| Crystal | Symmetry | Case | Method | Result |
|---|---|---|---|---|
| HoCo₂Si₂ | I4/mmm | - | DFT (r2SCAN) | mean Bader atomic volume of holmium 14.7 Å3; mean Bader atomic volume of cobalt 13.6 Å3; mean Bader atomic volume of silicon 14.7 Å3 |
| Sc$_8$N$_5$ | R$\bar{3}$m | - | DFT (r2SCAN) | position of the reflectivity dip 410 nm; minimum reflectance of the dip 20 % |
| YTa$_6$C$_3$S$_6$ | C2/m | - | DFT (r2SCAN) | imaginary part of the dielectric constant due to interband transitions at 3 eV 9.6; imaginary part of the dielectric constant due to interband transitions at 5 eV 9.2 |
| La3BeVS7 | P63 | - | DFT (r2SCAN) | hole effective mass in the ab plane 8.0 m0; hole effective mass along the c axis 0.66 m0 |
| Na$_4$In$_3$GaS$_8$ | R$\bar{3}$m | - | DFT (r2SCAN) | V/N 20.4 Å³ per atom |
| EuMgGa3 | I-4m2 | 151Eu Mössbauer spectrum | DFT (r2SCAN) | Eu Mössbauer isomer shift with respect to EuF$_3$ -9.8 mm/s; europium nuclear quadrupole coupling e²Qq 8.49 mm/s; principal component of the electric field gradient at the europium site 6.76 ×10²¹ V/m²; Eu quadrupolar asymmetry parameter η$_Q$ 0.00 |
| Sc3Pd4Zn | R-3m | - | DFT (r2SCAN) | absorption cross section per unit volume of a small sphere in water from 400 to 700 nm 29 μm²/μm³; absorption cross section per unit volume of a small sphere in water from 700 to 1350 nm 5.6 μm²/μm³ |
| CsTlHfF$_6$ | P312 | - | DFT (r2SCAN) | electron effective mass m* 1.30 m0 |